Computed values

We ran r²SCAN+U on LaNiO3 [Pnma] and found that its density is 7.16 g/cm^3, its formation energy ΔEcp relative to the most competing phases is -41 meV/atom and its N(EF) is 0.11 per eV per atom. Measurements on LaNiO3 (rhombohedral, R-3c) find a density of 7.219 g/cm³.